When Nb5RaO8 (space group P4/m) is calculated with DFT (r2SCAN), the unscreened Drude plasma frequency ħω_p is 2.27 eV, the unscreened plasma energy (minimum over polarisation directions) is 2.03 eV, the energy of the lowest plasmon mode is 2.97 eV, the onset of interband transitions is 0.63 eV, the transparency bandwidth above the plasmon resonance is 0.00 eV and the fraction of incident sunlight absorbed by an opaque specimen is 66 %. When Be12W (space group I4/mmm) is calculated with DFT (r2SCAN), the average Bader volume of W is 23.3 Å3 and the average Bader volume of Be is 3.5 Å3. We ran r²SCAN+rVV10 on PbRb2GeCl6 (space group P1) and found that its electron effective mass is 0.30 m0. We ran r²SCAN shifted to the HSE06 gap on NpLi2NaS4 (space group I-4m2) and found that its ordinary refractive index at 589 nm is 3.07 and its index of refraction for c-polarized light (589 nm) is 3.30. When YSe3O9 (space group Cc) is calculated with DFT (r2SCAN), the average volume per atom is 18 Å³ per atom. We ran hybrid DFT (HSE06) on USr2F8 (space group C2/m) and found that its maximum absolute local magnetic moment on U (atomic-sphere integration) is 1.67 μ_B. We ran DFT (r2SCAN) on GaIn4Zn3Ba2 (space group P-4m2) and found that its ΔHf is -0.4 eV atom⁻¹. When ZnTeF6 (space group R-3) is calculated with DFT (r2SCAN), the Vzz(Zn) is -0.57 ×10²¹ V/m², the zinc electric field gradient (EFG) asymmetry parameter is 0.00, the abs(CQ) for Zn is 1.67 MHz, the position of the highest-frequency peak in the zinc NQR spectrum is 0.502 MHz, the Vzz(Te) is -1.02 ×10²¹ V/m² and the tellurium electric field gradient (EFG) asymmetry parameter is 0.00. We ran DFT (r2SCAN) on La3Co2In4 (space group P-6) and found that its dNN(Co–In) is 2.79 Å, its dNN(La–Co) is 2.98 Å and its In–In nearest-neighbor distance is 3.12 Å. When Rb4K3O2I3 (space group Immm) is calculated with r²SCAN+rVV10, the m*_DOS (electrons) is 0.35 m0, the conduction-band effective DOS at 300 K is 5.3e+18 cm⁻³, the spacing of the two lowest CBs is 0.64 eV, the hole effective mass is 1.5 m0, the mdh* is 3.4 m0 and the effective valence band density of states (300 K) is 1.5e+20 cm⁻³. We ran r²SCAN+rVV10 on RbLiPuS3 (space group P21/m) and found that its magnetization M is 0.7 μB per atom. We ran DFT (r2SCAN) on BaCa14La (space group P4/mmm) and found that its average volume per atom is 44 Å³ per atom.